Calculated properties

| crystal | symmetry | case | functional | lowest ω<sub>opt</sub>(Γ) (< 0 if imaginary) [1/cm] |
|---|---|---|---|---|
| WMo | Cmmm | -2% biaxial strain in the (100) plane | PBE | 142.1 |
| trigonal Ge<sub>5</sub>Si<sub>3</sub> | P3m1 | -0.8% uniaxial strain parallel to [11-20] | Tersoff (force field) | 78.88 |
| tetragonal MnPtSn | P4<sub>2</sub>/mmc | - | MACE-MPA-0 (machine-learned potential) | 81.95 |
| trigonal BaBeTe<sub>2</sub> | P3m1 | - | PBEsol | 18.41 |